Simulation summary

* reaction Mo(PhEt)2* + O* → Mo(cyclo[C(CHCH3)CHCHCHCHCH])(PhEt)* + OH* on Mo(110) precovered with 4.6 O per nm², 1.75 nm² cell, PhEt: ethylbenzene: optB88-vdW//rev-vdW-DF2 (remark: the same calculation in rev-vdW-DF2 missed its lab check on clean surfaces' barriers) E_act vs. separately adsorbed reactants 1.70 eV
* reaction Ir(EtCp)(chd)* + O* → Ir(cyclo[C(CHCH3)CHCHCHCH])(chd)* + OH* on Ir(111), chd: 1,3-cyclohexadiene: optB88-vdW//rev-vdW-DF2 (remark: the same calculation in rev-vdW-DF2 missed its lab check) E_act vs. separately adsorbed reactants 1.34 eV
* reaction CH₃C(CH₂)CC(CH₂)CH₃* + O* → CH₃C(CH)CC(CH₂)CH₃* + OH* on the Ru(101̄1) surface: r2SCAN+rVV10//rev-vdW-DF2 (remark: the same calculation in rev-vdW-DF2 missed its lab check) E_act vs. separately adsorbed reactants 1.24 eV
* reaction CCHCHCCHCHCH₂CO* + O* → CCHCHCCHCHCHCO* + OH* on the Rh(211) surface: r2SCAN+rVV10//rev-vdW-DF2 (remark: the same calculation in rev-vdW-DF2 missed its lab check; the slab's lower magnetic state isn't used) E_act vs. separately adsorbed reactants 1.51 eV